Computed values

Calculations on F on O's site next to Sc on Hf's site in HfO2 (space group Pca21) (charge -1, spin 1/2, on the O site with 3 Hf at a mean 2.10 Å, about C1 symmetry, nucleus: Hf with 7 O at 2.05 to 2.23 Å, 3.41 Å from the atom with the most spin) with hybrid DFT (HSE06) (remark: hardly checked against measurements for such a metal; this charge is never the stable one; the electron may be partly the host's own; the orbital term is left out, and may be large; the isotropic part lacks core polarization) yield a ¹⁷⁷Hf HFC principal value A_ii (lowest in magnitude) of 30.8 MHz, an intermediate-magnitude principal value of the ¹⁷⁷Hf hyperfine tensor of 33.1 MHz and a principal component of A(¹⁷⁷Hf) with the largest absolute value of 33.9 MHz.
Calculations on the Y_Zr–Y_Zr pair in HfZrO₄ (space group Pc) (polar orthorhombic phase, Hf and Zr in alternate (001) planes, charge -1, spin 1/2, about C1 symmetry, nucleus: Hf with 7 O at 2.05 to 2.21 Å, 2.17 Å from the atom with the most spin) with hybrid DFT (HSE06) (remark: this charge is never the stable one; the isotropic part lacks core polarization) yield a ¹⁷⁷Hf HFC principal value A_ii (lowest in magnitude) of -18.3 MHz, an intermediate-magnitude principal value of the ¹⁷⁷Hf hyperfine tensor of -19.7 MHz and a principal component of A(¹⁷⁷Hf) with the largest absolute value of -20.9 MHz.